DFT results

At the GLLB-SC level, SiWO5 (Pm, #6) ((001) in-plane biaxial strain of +1.5%) (remark: doubtful) shows a hole mass (harmonic mean over directions) of 4.387 m_e.
According to PBE+D3(BJ), PdBr2 (C2/c, #15) (+2.4% shear deformation between [001] and [010]) (remark: doubtful) has a static permittivity of 7.4.